Calculated properties

When the (110) surface of AuAl (space group I4/mcm) (12.3 Å film) is calculated with MVS, the electron work function is 4.13 eV.
We ran HSE06 on a V3B2(101) slab (space group P4/mbm, #127) (7.9 Å thick film) and found that its calculated electronic band gap is 0.00 eV. Measurements on bulk V3B2 (P4/mbm) find a band gap of 0 eV (metallic, no gap).
We ran PBEsol on a NbCo(010) slab (space group Pnma, #62) (7.9 Å thick film) and found that its E_surf is 2.77 J/m².
When Ni2Cu7 (space group P-62m, #189) is calculated with EAM (force field), the G_VRH is 37.58 GPa, the VRH Young's modulus is 103.0 GPa, the elastic constant C11 is 196.2 GPa, the elastic constant C12 is 102.2 GPa, the elastic constant C13 is 85.75 GPa and the elastic constant C33 is 265.6 GPa.
We ran PBEsol on a Fe2Ir(001) slab (space group Cmcm, #63) (10.1 Å thick film) (remark: not the ground state; doubtful) and found that its DOS near EF (about ±0.2 eV) is 1.198 states/eV per atom, its spin polarization around the Fermi energy is -9.02 % and its largest on-site spin moment is 2.402 μB.
When the C_N defect (site 3 of 4) in In6N4PAs (space group P3m1, #156) (1-in-12 replacement) is calculated with HSE06, the calculated electronic gap between occupied and empty levels is 0.000 eV.
We ran vdW-DF2 on a Ni6Zn2C(111) slab (space group Fm-3m, #225) (16.6 Å thick film) and found that its DOS near EF (about ±0.2 eV) is 0.411 states/eV per atom.
We ran PBEsol on an Ir6Zn5Ge(010) slab (space group Cmmm, #65) (6.4 Å thick film) and found that its DOS near EF (about ±0.2 eV) is 0.813 states/eV per atom.
When a sheet of CaOBr (space group C2/m) (2 layers) is calculated with r2SCAN (remark: doubtful), the orientationally averaged effective hole mass (harmonic average) is 0.929 m_e.
We ran HSE06 on Rb2CaZn2Se3S (space group Cm, #8) and found that its E_form is -1.34 eV atom⁻¹.
We ran HSE06 on a MgCd2Se2Te(11-20) slab (space group P3m1, #156) (6.6 Å thick film) and found that its mean nearest-neighbor separation is 2.600 Å, its distance between the top and bottom atomic planes of the slab is 5.106 Å and its separation of the closest pair of atoms is 2.503 Å.
When the (100) surface of NbFeNi2 (space group I4/mmm) (5.4 Å film) is calculated with PBEsol+SOC, the electron work function is 4.48 eV.
We ran PBEsol on a TaCu2Al(110) slab (space group P4mm, #99) (8.0 Å thick film) and found that its electron work function is 4.51 eV.
When Sc2PtPdGa4 (space group Amm2, #38) is calculated with PBEsol (remark: without LO-TO splitting), the highest Γ-point phonon frequency is 241 cm-1.
We ran r2SCAN+D3(BJ) on the V_S^{0} defect (site 2 of 4) in NbW2MoS8 (space group Imm2, #44) (24-atom cell, μi = μi(pure element)) and found that its ΔEf is 2.97 eV.
When Ga5Al3As7Sb (space group Pm, #6) is calculated with HSE06, the calculated width of the largest electronic gap close to EF is 1.136 eV and the calculated electronic gap between occupied and empty levels is 1.136 eV.
We ran HSE06 on Fe4CoSi (space group P4/mmm, #123) and found that its calculated electronic band gap is 0.00 eV.
We ran HSE06 on an AgAlSe2(101) slab (space group P42/m, #84) (17.2 Å thick film) and found that its calculated electronic band gap is 3.46 eV. When bulk AgAlSe2 (chalcopyrite, I-42d) is measured, the band gap is 2.55 eV.
When a neutral N vacancy (next to 3 Nb and 3 Zr) in HfZrNbN3 (space group P-6m2) (48-atom cell) is calculated with r2SCAN, the average outward relaxation of the first-neighbor shell around the defect is 0.013 Å and the largest displacement magnitude among host-lattice atoms is 0.057 Å.
We ran MS1 on the C_i^{0} defect in Ca6NbO8 (space group I4/mmm, #139) (supercell of 30 atoms) and found that its DOS near EF (about ±0.4 eV) is 0.002 states/eV per atom.
We ran r2SCAN on Co3Si (space group P63/mmc, #194) and found that its DOS near EF (about ±0.4 eV) is 1.071 states/eV per atom.
When the (101) surface of Mg2Au2Ag (space group P4/mbm) (11.9 Å film) is calculated with r2SCAN, the electron work function is 3.75 eV.
When the Si_Sb defect in Ba2NiSbO6 (space group Fm-3m, #225) (1-in-4 replacement) is calculated with r2SCAN, the lattice parameter a is 7.947 Å, the avg. dopant–NN distance (6 neighbors) is 1.867 Å and the per-atom volume change ΔV/V0 is -2.774 %.
When a BaAuNiSn2(100) slab (space group P4/nmm, #129) (7.0 Å thick film) is calculated with SevenNet-l3i5 (machine-learned potential), the E_surf is 0.46 J/m².